Computed values

With RPBE//r²SCAN+rVV10, we obtain for the reaction HfCp2Me2 → Hf(C5H5)2Me* + Me* (HfCp2Me2 = bis(cyclopentadienyl)dimethylhafnium) on bare molybdenum(110) (cell footprint 1.12 nm²) (remark: r2SCAN+rVV10 missed its lab check on barriers; a higher saddle may lie on the way; a lower path may exist; other bonds change too; the adsorbed molecule has a nearly broken bond) an activation barrier (from the adsorbed state) of 0.00 eV.
With transition-state theory on optB88-vdW//r²SCAN+rVV10, we obtain for MoF6 adsorbed on (0001) face of 4H-SiC with a single hydrogen atom on every outermost silicon (cell footprint 0.98 nm²) (remark: not checked against measurements; an electron probably moves on adsorption; on the hexagonally stacked one of this polytype's two terraces) a log10 of the rate constant of molecular desorption in s⁻¹ (150 °C) of 12.8.
Calculations on (tert-butylimido)tris(dimethylamido)tantalum adsorbed on a full inhibitor layer of (dimethylamino)trimethylsilane (bound by SiMe3(NMe2) + H* → SiC3H9* + C2H7N; 2.8 per nm²), less one molecule per cell, on non-crystalline SiO₂ with 4.1 surface OH groups per square nanometer (cell footprint 1.45 nm²) with r²SCAN+rVV10 (remark: one patch of a glass that a learned potential made; the slab has a lower form) yield a shortest distance from the molecule's H to an inhibitor's H of 2.23 Å, a height of the precursor's Ta above the undisturbed layer's top heavy atom of 1.9 Å and a net Bader charge of the adsorbed molecule of 0.01 e.
With r²SCAN+rVV10, we obtain for Mo(CO)6 adsorbed on a full inhibitor layer of aniline (bound by aniline → C6H6N* + ½ H2; 2.7 per nm²), less one molecule per cell, on bare tungsten(110) (cell footprint 1.48 nm²) a shortest distance from the molecule's O to the surface's W of 2.25 Å, a height of the precursor's Mo above the undisturbed layer's top heavy atom of 2.9 Å and a net Bader charge of the adsorbed molecule of -0.28 e.
Calculations on WCl5 adsorbed on a full inhibitor layer of acetylacetone (enol) (bound by Hacac + OH* → C5H7O2* + H2O; 3.6 per nm²), less one molecule per cell, on non-crystalline Al₂O₃ with 7.2 surface OH groups per square nanometer (1.11 nm² supercell, gas pressure 10 Pa) with transition-state theory on HSE06-D3(BJ)//r²SCAN+rVV10 (remark: not checked against measurements; one patch of a glass that a learned potential made; the slab has a lower form; with estimated vibrations) yield a log10 of the equilibrium fractional coverage by the intact molecule, ignoring reactions (400 °C) of -4.0.
Calculations on triethylaluminium adsorbed on a full inhibitor layer of butanethiol (bound by BuSH → C4H9S* + ½ H2; 6.1 per nm²) on bare copper(111) (cell footprint 1.48 nm²) with rev-vdW-DF2//r²SCAN+rVV10 (remark: not checked against measurements) yield a molecular adsorption energy (negative if bound) of -0.46 eV.
Calculations on the reaction Hf(NMe2)4 → HfC8H24N4(H)* (in which its N bonds to the surface's H, with what it took from the surface in brackets; Hf(NMe2)4 = tetrakis(dimethylamido)hafnium) on H/Ru(0001) (θ = 1 ML, fcc hollows) (1.01 nm² supercell, gas pressure 10 Pa) with transition-state theory on r²SCAN+rVV10 (remark: this method missed its lab check on sticking probabilities; another reaction may be faster; the product can fall back, so it assumes a further step that takes 1 s) yield a log10 of the net rate per site in s⁻¹, ignoring competing reactions (150 °C) of -1.1, a log10 of the net rate per site in s⁻¹, ignoring competing reactions (250 °C) of -4.2, a log10 of the net rate per site in s⁻¹, ignoring competing reactions (350 °C) of -6.2 and a log10 of the net rate per site in s⁻¹, ignoring competing reactions (450 °C) of -7.6.
With rev-vdW-DF2//r²SCAN+rVV10, we obtain for the reaction O-H* + Ru(tmm)(CO)3 → O-Ru(CO)3(tmm·H)* (Ru(tmm)(CO)3 = tricarbonyl(trimethylenemethane)ruthenium) at a full inhibitor layer of ethanol (bound by EtOH + OH* → C2H5O* + H2O; 3.4 per nm²) on amorphous MoO₃, OH coverage 4.1 nm⁻² (native MoOx model) (cell footprint 1.46 nm²) (remark: not checked against measurements; one patch of a glass that a learned potential made) a reaction energy (from the separated reactants to the adsorbed products) of -0.90 eV.
With transition-state theory on r²SCAN+rVV10, we obtain for the reaction [C6H4N3]* + HfCp(NMe2)3 → NMe2* + [C6H4N3]Hf(C5H5)(NMe2)2* (HfCp(NMe2)3 = (cyclopentadienyl)tris(dimethylamido)hafnium) at a full inhibitor layer of benzotriazole (bound by benzotriazole + OH* → C6H4N3* + H2O; 4.2 per nm²) on non-crystalline HfO₂ with 6.7 surface OH groups per square nanometer (1.19 nm² supercell, gas pressure 10 Pa) (remark: not checked against measurements; a higher saddle may lie on the way; a product has no bond to the surface, and might desorb; from a constrained structure, not a true saddle; one patch of a glass that a learned potential made; with estimated vibrations) a log10 of the reverse rate constant in s⁻¹ (250 °C) of -11.8.
With HSE06-D3(BJ)//r²SCAN+rVV10, we obtain for the reaction Si-H* + MoO2Cl2 → Si-(MoO2Cl2·H)* on (2×1)-reconstructed Si(100) with each dimer capped by one NH₂ and one H (NH₂ groups all on the same side of the row) (cell footprint 1.18 nm²) (remark: r2SCAN+rVV10 missed its lab check on barriers; an approximate top, which may be no true saddle) an activation barrier (from the adsorbed state) of 0.99 eV and a transition-state energy (relative to the separated reactants) of -0.36 eV.
Calculations on the reaction [C4H9S]* + Ru(EtCp)2 → EtCp* + [C4H9S]Ru(EtCp) (Ru(EtCp)2 = bis(ethylcyclopentadienyl)ruthenium) at a full inhibitor layer of butanethiol (bound by BuSH → C4H9S* + ½ H2; 7.0 per nm²), less one molecule per cell, on bare rhodium(111) (0.99 nm² supercell, gas pressure 10 Pa) with transition-state theory on r²SCAN+rVV10 (remark: not checked against measurements; an inhibitor lifts off the surface, over an unknown barrier; from a constrained structure, not a true saddle; r2SCAN+rVV10's magnetism here may be an artefact; the reference layer relaxed to a lower form; with estimated vibrations) yield a log10 of the prefactor of the reaction from the adsorbed state in s⁻¹ (250 °C) of 13.0 and a log10 of the rate constant of the reaction from the adsorbed state in s⁻¹ (250 °C) of -53.9.
With transition-state theory on rev-vdW-DF2//r²SCAN+rVV10, we obtain for the reaction [C2H5O]* + Mo(CO)6 → [C2H5O]Mo(CO)5* + CO at a full inhibitor layer of ethanol (bound by EtOH → C2H5O* + ½ H2; 6.7 per nm²) on bare TiN(100) (1.78 nm² cell, gas at 10 Pa) (remark: not checked against measurements; from a constrained structure, not a true saddle; its electronic state is in doubt; the final products' energy is unknown; with estimated vibrations) a log10 of the net rate per site in s⁻¹, ignoring competing reactions (150 °C) of -52.3, a log10 of the net rate per site in s⁻¹, ignoring competing reactions (250 °C) of -42.7 and a log10 of the net rate per site in s⁻¹, ignoring competing reactions (350 °C) of -36.1.
Calculations on the reaction [C6H5N]H* + HfCl4 → [C6H5N]HfCl3* + HCl at a full inhibitor layer of aniline (bound by aniline → C6H6N* + H*; 3.6 per nm²) on CoSi₂(111) terminating in a Si-Co-Si sandwich layer, without adsorbates (1.10 nm² supercell, gas pressure 10 Pa) with transition-state theory on optB88-vdW//r²SCAN+rVV10 (remark: not checked against measurements; from a constrained structure, not a true saddle; the true top may be higher; with estimated vibrations) yield a Arrhenius activation energy of the reaction from the adsorbed state (250 °C) of 1.56 eV, a log10 of the rate constant of the reaction from the adsorbed state in s⁻¹ (250 °C) of -1.9 and a log10 of the reaction probability per collision (250 °C) of -12.9.
With transition-state theory on rev-vdW-DF2//r²SCAN+rVV10, we obtain for the reaction C2H5O* + H2O → EtOH + OH* at a full inhibitor layer of ethanol (bound by EtOH + OH* → C2H5O* + H2O; 4.7 per nm²) on non-crystalline Ta₂O₅ with 4.7 surface OH groups per square nanometer (1.27 nm² supercell, gas pressure 10 Pa) (remark: r2SCAN+rVV10 missed its lab check on layers' densities and losses; one patch of a glass that a learned potential made; the loss may only thin the layer; the slab has a lower form) a log10 of the net rate per site in s⁻¹, ignoring competing reactions (150 °C) of 0.5, a log10 of the net rate per site in s⁻¹, ignoring competing reactions (250 °C) of 0.5, a log10 of the net rate per site in s⁻¹, ignoring competing reactions (350 °C) of 0.6 and a log10 of the net rate per site in s⁻¹, ignoring competing reactions (450 °C) of 0.6.
With r²SCAN+rVV10, we obtain for MoCl5 adsorbed on a full inhibitor layer of ethanol (bound by EtOH → C2H5O* + ½ H2; 5.4 per nm²) on bare Co(0001) (1.47 nm² cell) (remark: it binds more strongly between the inhibitors; the adsorbed precursor is ionized, so this holds only at about one per cell) a shortest distance from the molecule's Cl to an inhibitor's H of 2.73 Å, a height of the precursor's Mo above the undisturbed layer's top heavy atom of 2.9 Å and a net Bader charge of the adsorbed molecule of -0.82 e.
With rev-vdW-DF2//r²SCAN+rVV10, we obtain for a full inhibitor layer of ethanol (bound by EtOH + OH* → C2H5O* + H2O) on wurtzite CoO(0001) with 5.7 bridging OH per nm² (a model of cobalt's native oxide) (1.40 nm² cell, 5.7 molecules per nm²) (remark: r2SCAN+rVV10 missed its lab check on layers' densities and losses; this method nearly closes the oxide's gap) a mean reaction energy per molecule of -0.08 eV.
Calculations on the reaction hexyne → C6H10* (in which its C bonds to the surface's N; hexyne = 3-hexyne) on bare cubic TaN(100), distorted (1.54 nm² cell) with RPBE//r²SCAN+rVV10 (remark: r2SCAN+rVV10 missed its lab check on barriers; a structure isn't fully relaxed; its electronic state is in doubt; the ideal slab's distortion is peculiar to this cell) yield an activation barrier (from the adsorbed state) of 1.76 eV and a transition-state energy (relative to the separated reactants) of 0.83 eV.
Calculations on the reaction Ge-H* + PH2(tBu) → Ge-PH2* + isobutane (PH2(tBu) = (tert-butyl)phosphine) on Si₀.₅Ge₀.₅(100)-(2×1) slab with one H adsorbed on each atom of the surface dimers (1.22 nm² supercell, gas pressure 10 Pa) with transition-state theory on ωB97M-V//r²SCAN+rVV10 (remark: r2SCAN+rVV10 missed its lab check on sticking probabilities; a lower path may exist; a structure isn't fully relaxed; its electronic state is in doubt; one random arrangement of the alloy; with estimated vibrations) yield a log10 of the net rate per site in s⁻¹, ignoring competing reactions (150 °C) of -35.7, a log10 of the net rate per site in s⁻¹, ignoring competing reactions (250 °C) of -28.9, a log10 of the net rate per site in s⁻¹, ignoring competing reactions (350 °C) of -24.3 and a log10 of the net rate per site in s⁻¹, ignoring competing reactions (450 °C) of -20.9.
Calculations on the reaction O-H* + Zr(NMe2)4 → O-Zr(NMe2)3* + HNMe2 (Zr(NMe2)4 = tetrakis(dimethylamido)zirconium) at a full inhibitor layer of butanethiol (bound by BuSH + OH* → C4H9S* + H2O; 3.0 per nm²) on hydroxylated (-111) surface of monoclinic ZrO₂, with 4.5 bridging OH groups per nm² (1.33 nm² supercell, gas pressure 10 Pa) with transition-state theory on ωB97M-V//r²SCAN+rVV10 (remark: not checked against measurements; an unconfirmed saddle; other bonds change too; the true top may be higher; with estimated vibrations) yield a log10 of the net rate per site in s⁻¹, ignoring competing reactions (150 °C) of 4.2, a log10 of the net rate per site in s⁻¹, ignoring competing reactions (250 °C) of 3.0 and a log10 of the net rate per site in s⁻¹, ignoring competing reactions (350 °C) of 1.1.